{"compound": "SrCaSb", "space_group": "I4/mmm", "system": "(100) surface, 4.8 Å film", "method": "GGA-PBEsol", "surface energy [J m⁻²]": 0.6}
{"compound": "YFeB (1 0 0)", "space_group": "P4/nmm, #129", "system": "8.8 Å thick", "method": "SevenNet-l3i5 (machine-learned potential)", "surface energy [J m⁻²]": 1.5}
{"compound": "calcium dioxide (0 0 1)", "space_group": "Immm, #71", "system": "9.1 Å thick", "method": "PET-OMat-S (machine-learned potential)", "surface energy [J m⁻²]": 0.7}
{"compound": "VNiSi (0 1 0)", "space_group": "Pnma, #62", "system": "3.5 Å thick", "method": "HSE", "remark": "doubtful: it includes the strain energy of another functional's geometry", "surface energy [J m⁻²]": 2.3}